Simulation summary

- layered hexagonal GaN co-doped with 8.33 cat% Ca and 8.33 cat% Zr, held flat, lattice-matched in plane to wurtzite (0001), biaxially strained by +2%, one SQS supercell (Ga₄₀Ca₄Zr₄N₄₈): HSE06 on r2SCAN+rVV10 geometries (remark: not checked against measurements) highest occupied eigenvalue with the wurtzite film's set to zero (anion alignment) 0.47 eV, CBM relative to the wurtzite film's CBM (anion-aligned) 0.24 eV
- α-quartz SiO2 (P3221), Mg on Si's site next to Mg on Si's site, charge -1, spin 1/2, about C1 symmetry, nucleus: Si with 4 O at 1.60 to 1.61 Å, 6.6 Å from the atom with the most spin: PBEsol on HSE06 geometries (remark: the isotropic part lacks core polarization) ²⁹Si Fermi contact term -1.27 MHz, A_dip(²⁹Si) (A∥ = A_iso + 2A_dip) -0.14 MHz
- an O vacancy near the interface of amorphous SiO2 on monolayer MoS2, 2.5 Å into the amorphous SiO2 from interface 1, total charge 0, reaction: Si-Si + NH3 → Si-NH2 + H-Si: RPBE (remark: one path at one site in one model; not checked against measurements) ΔE‡ (forward) 1.62 eV, reverse energy barrier 2.48 eV, reaction energy ΔEr (EFS − EIS) -0.86 eV
- intermediate of the gas-phase ligand exchange Hf(CH3O)4 + SiH3N(CH3)2 → Hf(N(CH3)2)(CH3O)3 + SiH3OCH3, singlet state, after bond formation but before bond cleavage: PBE0-D3(BJ)//ωB97X-D3(BJ) (remark: not checked against measurements) enthalpy relative to the separated reactants at 298 K -49.5 kJ/mol
- chlorine-modified silicon (100) (starting surface: clean, p(2×2) asymmetric dimers, amount added: 8.5 atoms/nm²), recoil ejection of SiCl2 from the surface, COM kick to SiCl₂ along the outward normal, E_recoil = 6.226 eV, 2 Si-Si bonds to slab, group's Si at depth 3.57 Å from topmost atom, A_cell = 1.18 nm², T = 0 K, one run: r2SCAN molecular dynamics E_kin,⊥(SiCl₂) at t = 15.65 fs 5.29 eV, E_kin,⊥(SiCl₂) at t = 32.38 fs 3.63 eV, E_kin,⊥(SiCl₂) at t = 56.02 fs 1.74 eV, E_kin,⊥(SiCl₂) at t = 91.79 fs 0.26 eV, E_kin,⊥(SiCl₂) at t = 203.08 fs 0.12 eV, E_kin,⊥(SiCl₂) at t = 310.4 fs 0.12 eV
- F⁻ attack on a SiH₂F-GeH₃ cluster representing SiGe with Si–Ge bond rupture in aqueous medium, explicit solvation by 3 further H2O, 1 mol dm⁻³ etchant, by an associative mechanism: DLPNO-CCSD(T)/CBS//B3LYP-D4 plus ωB97M-V/SMD solvation (remark: this method missed its lab check; ωB97M-V's barriers for Ge and SiGe are far above those from measured etch rates) Gibbs energy of activation at 25 °C taken as the largest increase from the reactants or any preceding minimum 34.9 kJ/mol, log10 of the reaction rate per bond in 1/s from the Eyring equation at 25 °C with 1 M etchant 6.7
- wurtzite-structure ZnO containing 8.33 at.% sodium and 8.33 at.% scandium relative to total cations, unstressed, one Zn₄₀Na₄Sc₄O₄₈ SQS, +P to −P along the lowest unconstrained path located, 48 f.u. switched: r2SCAN+rVV10 (remark: not checked against measurements; its saddle is one of uniform reversal) energy barrier for polarization reversal 45.7 meV per formula unit
- ScAl (Pm-3m), vacancy-assisted lithium migration, replacing scandium, with a scandium-site vacancy as its partner: RPBE on r2SCAN geometries (remark: the same calculation in r2SCAN missed its lab check; the whole cell distorts, so it may depend on the cell's size; an upper bound) Ea for diffusion at constant cv 1.49 eV
- β-Si₃N₄(0001) with 6.0 × 10^14 cm⁻² NH₂ and 6.0 × 10^14 cm⁻² NH, etch step (*N)2(*NH)Si(NH2) + HF(g) + H2O(g) → (*N)2(*NH)SiF + H2O(g) + NH3(g) (HF replacing NH2, with H2O as the proton's relay), 1.50 nm² slab cell: r2SCAN+rVV10 (remark: not checked against measurements) total adsorption energy of both molecules before reaction, negative if bound -1.50 eV, net reaction energy including product desorption, relative to the separated reactants -1.04 eV, E(adsorbed products) − E(separated reactants) -1.94 eV, co-desorption energy of the two gaseous products 0.90 eV
- zinc-blende GaAs (F-43m), Te on As's site next to a vacancy of Ga, charge 0, spin 1, about C3v symmetry, nucleus: Ga with 4 As at 2.45 to 2.46 Å, 4.82 Å from the atom with the most spin, mean of 6 alike: PBEsol on HSE06 geometries (remark: the ground state is unsure; probably depends on the cell's size; the isotropic part lacks core polarization) ⁶⁹Ga isotropic hyperfine coupling -4.45 MHz, anisotropic part (A∥ − a_iso)/2 of the ⁶⁹Ga hyperfine interaction 0.23 MHz
- CHNH* → HCN* + H* on the Al-terminated NiAl(100) surface: rev-vdW-DF2 (remark: this method missed its lab check) ETS − EIS, with the adsorbed reactant as initial state 2.07 eV
- CCCHCC* dissociation into CCHCC* and C* on the Al/Ru-terminated RuAl(110) surface: harmonic transition-state theory on RPBE//rev-vdW-DF2 log10 of the rate constant of the forward reaction in s⁻¹ at 200 °C -3.8, log10 of the rate constant of the forward reaction in s⁻¹ at 300 °C -0.9, log10 of the rate constant of the forward reaction in s⁻¹ at 400 °C 1.3, common logarithm of the rate constant of the back reaction in s⁻¹ per site, at 300 °C and unit coverages -5.1